Cu2GeS3 in Imm2, Be substituting for Ge, 1 in 5 by DFT (PBEsol) → density of states N(E) averaged over approximately E_F ± 0.4 eV 0.295 states/eV per atom
Ti3Mo3Al2 in R32, No. 155, neutral Ti on the Al site (Ti_{Al}), 32 atoms/cell by hybrid DFT (HSE06) → density of states N(E) averaged over approximately E_F ± 0.4 eV 0.744 states/eV per atom
TiAl3 (titanium trialuminide) in R-3m, No. 166, neutral Al monovacancy (V_{Al}) (next to 9 Al and 3 Ti), 36 atoms/cell by hybrid DFT (HSE06) → density of states N(E) averaged over approximately E_F ± 0.4 eV 0.420 states/eV per atom
Ir3PtGe4 in Pm, No. 6, neutral interstitial Ge (Ge_{i}), 32 atoms/cell by HSE12s → density of states N(E) averaged over approximately E_F ± 0.4 eV 0.130 states/eV per atom